DFT results

r²SCAN predicts that Tb2Mg3Ni3 (Cm) (remark: 4f moments left out) has a total magnetic moment per atom of 0.00 μB per atom. HSE06+D3 predicts that monoclinic Pb2GeClF5 (Cm, #8) has a total magnetic moment per atom of 0.00 μB per atom. r²SCAN gives RuAs (Pnma) a total magnetic moment per atom of 0.00 μB per atom. r²SCAN gives tetragonal LaTi6Rh4 (P4/nmm, #129) a total magnetic moment per atom of 0.00 μB per atom. r²SCAN predicts that rhombohedral TlLaI (R-3m, #166) has a total magnetic moment per atom of 0.00 μB per atom. r2SCAN+rVV10 predicts that NaLaSiSe4 (I-4) has a total magnetic moment per atom of 0.00 μB per atom. r²SCAN predicts that Sr3AuH5 (Cmcm) has a total magnetic moment per atom of 0.00 μB per atom. r²SCAN gives hcp Pb (P63/mmc) a total magnetic moment per atom of 0.00 μB per atom. r²SCAN gives trigonal Mg2NiRh2Sn4 (P-3m1, #164) a total magnetic moment per atom of 0.00 μB per atom. r2SCAN+rVV10 predicts that monoclinic Pd2Ag3Au4 (C2/m, #12) has a total magnetic moment per atom of 0.00 μB per atom. r2SCAN+rVV10 predicts that rhombohedral TlOCl (R-3m, #166) has a total magnetic moment per atom of 0.00 μB per atom. r²SCAN predicts that tetragonal Y3BiO4Br4 (P4mm, #99) has a total magnetic moment per atom of 0.00 μB per atom. r2SCAN+rVV10 gives cubic Ca2NiPd (Fm-3m, #225) a total magnetic moment per atom of 0.00 μB per atom. r²SCAN gives In3BrCl2 (Cm) a total magnetic moment per atom of 0.00 μB per atom. r²SCAN gives tetragonal PaIrSi3 (I4mm, #107) a total magnetic moment per atom of 0.13 μB per atom. r²SCAN predicts that rhombohedral KBa3SbO6 (R-3c, #167) has a total magnetic moment per atom of 0.00 μB per atom. r²SCAN predicts that Th7Rh3 (P63mc) has a total magnetic moment per atom of 0.00 μB per atom. r²SCAN predicts that orthorhombic NiRh2Sb3Te3 (Pmn21, #31) has a total magnetic moment per atom of 0.00 μB per atom. GGA-PBE gives ThBi (Pm-3m) a total magnetic moment per atom of 0.00 μB per atom. r²SCAN predicts that TaO3 (Pm-3m) has a total magnetic moment per atom of 0.25 μB per atom. r²SCAN predicts that VNiPt6 (Pm) (remark: the magnetic order is undecided) has a total magnetic moment per atom of 0.16 μB per atom. r²SCAN predicts that orthorhombic Na2SeO4 (Fddd, #70) has a total magnetic moment per atom of 0.00 μB per atom. r²SCAN predicts that BaIr2 (Fd-3m) has a total magnetic moment per atom of 0.18 μB per atom. r²SCAN gives hexagonal CaLu2Cu3Si3 (P-6m2, #187) a total magnetic moment per atom of 0.00 μB per atom.